Calculated properties

We ran rev-vdW-DF2 on the reaction SiH(CH3)3* → SiH(CH3)2* + CH3* on Ir(111) precovered with 7.8 Cl per nm² (1.03 nm² cell) (remark: the saddle has no imaginary mode on a rigid slab; the layer rearranges into a higher form than its reference, and a lower one may exist; the search may have missed a lower arrangement of the layer; the saddle is mainly another motion than the bond's breaking) and found that its length of the breaking C-Si bond in the transition state is 3.10 Å, its net Bader charge of the adsorbate at the transition state is 0.42 e and its zero-point energy correction to the forward activation energy is 0.01 eV.
We ran rev-vdW-DF2 on the reaction SiF3CH3* → CH3* + SiF3* on Pt(111) and found that its length of the breaking C-Si bond in the transition state is 2.01 Å, its rigid-slab imaginary frequency at the first-order saddle point, given as a positive number is 154 cm-1, its net Bader charge of the adsorbate at the transition state is 0.11 e and its zero-point energy correction to the forward activation energy is -0.05 eV.
We ran rev-vdW-DF2 on the reaction SiH3CH3* → CH3* + SiH3* on Ni/Si-terminated NiSi(111) precovered with 5.2 CH3 per nm² (1.16 nm² cell) (remark: the barrier may be too high, as the path starts above the reactants' lowest state; the layer rearranges into a higher form than its reference, and a lower one may exist) and found that its length of the breaking C-Si bond in the transition state is 2.27 Å, its rigid-slab imaginary frequency at the first-order saddle point, given as a positive number is 195 cm-1, its net Bader charge of the adsorbate at the transition state is -0.30 e and its zero-point energy correction to the forward activation energy is -0.02 eV.